Computed values

Compound & Symmetry & System & Functional & Result \\
\hline
niobium & Im$\bar{3}$m, cubic & interstitial-interstitial H–O complex, supercell: 108 sites, separation: 2.16 Å, shared host neighbors: 3, Nb neighbors: 4 for H, 6 for O & r²SCAN & relaxation volume difference ΔΩ$_{rel}$ (pair minus sum of isolated defects) 0.2 Å^3; max. displacement of a matrix atom 0.41 Å; Bader charge on H -0.64 e; d$_{min}$(H-Nb) 1.83 Å; Bader charge on O -1.35 e; d$_{min}$(O-Nb) 2.03 Å \\
Mo & Im-3m & H-P pair (interstitial H and P on Mo's site), 108-site supercell, 3.63 Å apart, sharing 1 host neighbour, H beside 4 Mo & r²SCAN & relaxation volume difference ΔΩ$_{rel}$ (pair minus sum of isolated defects) 0.0 Å^3; max. displacement of a matrix atom 0.08 Å; Bader charge on H -0.52 e; d$_{min}$(H-Mo) 1.82 Å; Bader charge on P -1.01 e; d$_{min}$(P-Mo) 2.70 Å \\